initially uncovered monoclinic-phase HfO2 (-111) facet following adsorption of 6.9 HBr per square nanometre, surface unit cell of 1.31 nm² by HSE06//r2SCAN+rVV10 (remark: a rebuilt layer, which a real surface needn't reach) => VBM of the upper half of the slab vs. vacuum -7.76 eV, local LUMO energy in the slab's upper half (vacuum level as zero) -3.33 eV
NH2/NH-terminated a-Si3N4 after NH2 → Br exchange at 1.7 sites/nm² (rearranged structure), surface unit cell of 1.16 nm² by HSE06//r2SCAN+rVV10 (remark: one patch of a glass that a learned potential made) => VBM of the upper half of the slab vs. vacuum -6.29 eV, local LUMO energy in the slab's upper half (vacuum level as zero) -1.14 eV
hydroxylated wurtzite ZnO(0001) (5.6 bridging OH/nm²) with 0.9 OH/nm² exchanged for Br, surface unit cell of 1.08 nm² by r2SCAN+rVV10 (remark: a rebuilt layer, which a real surface needn't reach; the polar slab has an unscreened field) => VBM of the upper half of the slab vs. vacuum -5.04 eV, local LUMO energy in the slab's upper half (vacuum level as zero) -3.42 eV
initially bare anatase TiO2(101), after replacing 1.7 O per nm² by S, surface unit cell of 1.16 nm² by r2SCAN+rVV10 => VBM of the upper half of the slab vs. vacuum -6.85 eV, local LUMO energy in the slab's upper half (vacuum level as zero) -5.31 eV